Simulation summary

tetragonal TlNi₂S₂(101) slab (I4/mmm, No. 139), 7.1 Å thick by DFT-LDA → γ_surf 0.66 J m⁻²
B2 TiRu(110) slab, 10.9 Å thick by r2SCAN meta-GGA (remark: doubtful: it includes the strain energy of another functional's geometry) → γ_surf 2.79 J m⁻²
trigonal VSiC₂(112̄0) slab (P3m1, No. 156), 4.7 Å thick by DFT (PBE) → γ_surf 2.19 J m⁻²
trigonal AlGaNAs(112̄0) slab (P3m1, No. 156), 7.0 Å thick by DFT (PBE) → γ_surf -0.05 J m⁻²